{"compound": "product complex of the gas-phase protolysis Ru(EtCp)(dmpd) + CH3OH → Ru(CH3O)(EtCp) + Hdmpd", "system": "singlet; Hdmpd: 2,4-dimethyl-1,3-pentadiene, dmpd: 2,4-dimethylpentadienyl", "method": "ωB97X-D3(BJ)", "H–C distance (bond formed in the reaction) [Å]": 1.10, "MBO of the H–C bond that forms in the reaction": 0.95}
{"compound": "entrance-channel complex of the gas-phase MoO2Br2 + AlI3 → MoO2BrI + AlBrI2 exchange reaction", "system": "singlet", "method": "PW6B95-D3(BJ)//ωB97X-D3(BJ)", "remark": "not checked against measurements", "H − H(separated reactants) at 298 K [kJ/mol]": -86.4}
{"compound": "orthorhombic (Pca2_1) Hf0.5Zr0.5O2(111) ferroelectric capacitor with Ru(0001) electrodes at zero bias", "system": "6 cation planes thick, ordered alloy, hcp Ru strained to fit the film, abrupt single-domain model, polarization counted from cubic fluorite, polarized from bottom to top, with one added H atom just under cation plane 2 from the bottom (by its place in the cubic fluorite), one per 45 Å², neutral cell, planes counted from the interface that the polarization points away from", "method": "r²SCAN+rVV10", "remark": "not checked against measurements", "LDOS at E_F (cation plane 1) [per eV per cation]": 0.085, "LDOS at E_F (cation plane 2) [per eV per cation]": 0.0040, "LDOS at E_F (cation plane 3) [per eV per cation]": 0.00020, "LDOS at E_F (cation plane 4) [per eV per cation]": 0.00037, "LDOS at E_F (cation plane 5) [per eV per cation]": 0.0068, "LDOS at E_F (cation plane 6) [per eV per cation]": 0.13}
{"compound": "NiCuSb2", "space_group": "P-3m1, #164", "system": "r2SCAN structure", "method": "HSE", "resistivity–mean free path product for transport along a, constant-λ approximation [×10⁻¹⁶ Ω m²]": 10.4, "resistivity–mean free path product for transport along c, constant-λ approximation [×10⁻¹⁶ Ω m²]": 16.7, "ρλ (constant λ, from direction-averaged σ) [×10⁻¹⁶ Ω m²]": 11.9}
{"compound": "gaseous SiH(NEt2)", "system": "name: (diethylamido)hydridosilicon", "method": "binary-encounter-Bethe (BEB) theory on Hartree-Fock orbitals with an ωB97M-V threshold", "remark": "not checked against measurements", "total ionization cross section at an incident electron energy of 70 eV [Å²]": 16.5, "total ionization cross section at an incident electron energy of 100 eV [Å²]": 15.9, "total ionization cross section at an incident electron energy of 200 eV [Å²]": 12.4, "total ionization cross section at an incident electron energy of 500 eV [Å²]": 7.17, "total ionization cross section at an incident electron energy of 1000 eV [Å²]": 4.32}
{"compound": "COH* → OH* + C* on Mo(321)", "method": "RPBE//rev-vdW-DF2", "energy barrier for the surface reaction from the adsorbed initial state [eV]": 0.27}
{"compound": "initially clean β-Si3N4(10-10) with 4.5 N/nm² replaced by F (3 F per N)", "system": "1.32 nm² cell", "method": "r²SCAN+rVV10", "remark": "a rebuilt layer, which a real surface needn't reach", "energy of the highest occupied electronic state in the slab's upper half, with the vacuum level at zero [eV]": -7.95, "lowest unoccupied eigenvalue of the upper half of the slab, aligned to the vacuum level [eV]": -3.04}
{"compound": "O segregant at the N-terminated Cu(111)/WC-type TaN(0001) coincidence interface", "system": "substituting on the most open Cu site, one solute atom per 0.66 nm², matched at 4:3 surface cells, rotated by 30°, TaN strained by -0.6% and -0.6%", "method": "r²SCAN", "remark": "not checked against measurements; an idealized interface, with no sites tried inside the TaN; the solute relaxes over 1 Å off that site", "segregation energy relative to an interstitial site in bulk Cu (negative = favorable segregation) [eV]": 0.41}
{"compound": "Ir(111), with a quarter layer of O in fcc hollows (2×2)", "system": "surface O atom (bonded to Ir, and to Ta of the adsorbate; 0.7 Å above the adsorbate-free surface's top heavy atom) beside intact adsorbed TaCl5, coverage 0.98 per nm²", "method": "r²SCAN ΔSCF on r²SCAN+rVV10 geometries", "remark": "its lab check passed, but had no case like this; at best metastable, as a reacted form is lower; a bond of the surface opens", "O 1s core-level binding energy (CLBE, Fermi-level reference, aligned to one measured peak) [eV]": 529.75}
{"compound": "amorphous 1:1:4 indium-gallium-zinc oxide", "system": "O atom (neighbours Zn at 1.91 Å (which has 4 O), Zn at 1.93 Å (4 O), Zn at 2.02 Å (3 O), Zn at 2.14 Å (3 O); 2.83 Å from the defect) at an O vacancy (charge 0; the missing O was bonded to 4 Zn; nearest metals Zn at 1.7 Å, Zn at 1.9 Å, Zn at 1.9 Å, Zn at 3.0 Å and In at 3.4 Å), 1 eV broadening, energy scale calibrated to ZnO's measured peak", "method": "LAK with a full core hole on r²SCAN geometries", "remark": "not checked against measurements; a learned potential made the glass", "O K-edge σ_abs at peak 1 of 2 [Mb]": 1.09, "oxygen K-edge photoabsorption cross section at peak 2 of 2 [Mb]": 0.47}
{"compound": "gaseous IrOBr2", "system": "name: dibromooxoiridium", "method": "PBE0-D3(BJ)//ωB97X-D3(BJ)", "remark": "not checked against measurements", "vertical ionisation energy (VIE) [eV]": 9.43, "AIE [eV]": 9.29, "vertical EA [eV]": 2.45, "EA (adiabatic) [eV]": 2.79, "vertical detachment energy of the anion [eV]": 3.33}
{"compound": "O-deficient site (V_O) with 2 H added, close to the a-Al2O3/a-InGa3Zn2O8 interface", "system": "5.2 Å into the amorphous Al2O3 from interface 1", "method": "HISS", "remark": "one site in one model; a lower structure may be missing; not checked against measurements", "E_B (positive = exothermic binding) from 2 atomic H, same charge +2 on both sides of the reaction [eV]": 5.97, "total binding energy with respect to 2 isolated H atoms (positive = stable), Fermi level at the a-InGa3Zn2O8 conduction band edge [eV]": 5.97}